Computed values

| formula | system | functional | remark | result |
|---|---|---|---|---|
| reaction Si₃H₈* → SiH₃SiH₂* + SiH₃* on Si-terminated TaSi₂(101̄2) precovered with 7.9 CH₃O per nm² | in-plane cell area 1.53 nm² | optB88-vdW//rev-vdW-DF2 | the same calculation in rev-vdW-DF2 missed its lab check on clean surfaces' barriers; the layer has a lower arrangement that the search missed; the surface itself rearranges; counts from the reactant's rearranged layer; the top may be too high, as its layer is in a higher form than the reactant's; the search may have missed a lower arrangement of the layer; may include a further rebuilding of the surface; getting through the layer probably has a higher barrier; only an estimate, as no saddle converged | apparent activation energy relative to the gas-phase reactant 1.28 eV |
| O vacancy plus F close to the interface between amorphous Al₂O₃ and β-phase Ga₂O₃(2̄01) | at a depth of 3.1 Å in amorphous Al₂O₃ from interface 1 | HSE06 | one site in one model; shallow levels aren't counted | stable charge across the gap of β-Ga2O3 1 e |
| phosphosilicate glass with one P to eight Si (modelled as Si32P4O74) | reaction P=O + H2 → P(H)-OH of one molecule with one P=O bond, at one 1.45 Å bond picked as typical, with the attacked P bonded to O at 1.45, O at 1.57, O at 1.58 and O at 1.58 Å, and the double bond's O to 1 P, before the molecule comes | r²SCAN+rVV10 | the glass is a bond-switching model | atoms-in-molecules (AIM) charge on the P undergoing attack 3.74 e; net Bader charge on the double-bond oxygen -1.45 e |
| amorphous In₂O₃ | In atom (bonded to 5 O and 1 H; to 6 O without the defect; 2.13 Å from the defect) at an O vacancy holding one H (charge +1; as H on metal; the missing O was bonded to 4 In; nearest metals In at 2.0 Å, In at 2.3 Å, In at 2.4 Å, In at 2.8 Å and In at 4.0 Å) | r²SCAN | not checked against measurements; a learned potential made the glass; without the cell's charged background, about 0.2 eV higher per unit of positive charge; with the core hole its sign may differ | initial-state contribution to the In 1s binding energy shift from the average over In atoms in the defect-free film 0.34 eV; initial-state In 1s core-level shift (CLS) from the same atom's binding energy in the pristine structure 0.27 eV |